{"formula": "a Si dangling bond (backed by three O) with added F near the interface of SiO2 on Si(001) (model 4)", "case": "3.3 Å into the amorphous SiO2 from interface 1", "xc": "DFT-r2SCAN", "remark": "one site in one model; its depth differs with its charge; the site was built around H, so may be tight; a lower structure may be missing; not checked against measurements", "binding energy (positive if bound) relative to interstitial F 6.4 Å into the amorphous SiO2 (Fermi level at the VBM of Si) [eV]": 3.96, "binding energy (positive if bound) relative to interstitial F 6.4 Å into the amorphous SiO2 (Fermi level at mid-gap of Si) [eV]": 3.96}